When a neutral carbon-site vacancy (site 2 of 3) in niobium titanium carbide NbTi$_5$C$_6$ in P$\bar{3}$m1 (48-atom cell, from the pure elements) is calculated with HSE06 (remark: doubtful: it includes the strain energy of another functional's geometry), the E$_{form}$ is 1.1 eV.
We ran HSE12 on the (001) surface of Sn-Hg-Bi compound Sn$_2$HgBi$_2$ in P$\bar{1}$ (11.5 Å film) and found that its density of electronic states g(E) within roughly 0.2 eV on either side of the Fermi level is 0.449 states/eV per atom.